DFT results

At the r²SCAN level, BaLaZn2Si2 (P-3m1) (+1% biaxial strain in the (0001) plane) shows a lowest optical-branch frequency at the BZ center (negative for an imaginary mode) of 72.75 1/cm. At the DD-r2SCANH level, WZnO4 (P2/c) (+2.4% uniaxial strain parallel to [001]) shows a calculated minimum direct energy gap of 5.021 eV. According to GGA-PBEsol, HfSc2Al (P4/mmm) (remark: without LO-TO splitting) has a maximum zone-center phonon frequency (no LO-TO splitting) of 272 1/cm. At the r²SCAN level, AuAs (P-3m1) (lattice fixed to that of PtAs) shows an in-plane ρ0 × λ (⊥ c) of 10.25 10⁻¹⁶ Ω m² and a c-axis resistivity–mean free path product of 13.17 10⁻¹⁶ Ω m².